First-principles data

crystal & symmetry & system & method & remark & ¹⁷O A_iso [MHz] & A_dip(¹⁷O) (A∥ = A_iso + 2A_dip) [MHz] \\
\hline
α-quartz GeO2 & P3121 & F on O's site next to Si on Ge's site, charge 0, spin 1/2, about C1 symmetry, nucleus: O with 2 Ge at 1.73 to 1.78 Å, 1.78 Å from the atom with the most spin & r2SCAN on HSE06 geometries & this charge is never the stable one; in a test radical the isotropic part was over 25% off the all-electron value & -92.9 & -15.1 \\